First-principles data

[r2SCAN+D3(BJ)] AcLuO2Se (space group C2/m, #12) (remark: doubtful: it includes the strain energy of another functional's geometry): Ac2O2Se–Lu2O2Se mixing energy (P-3m1 endmembers as reference) = 74.30 meV atom⁻¹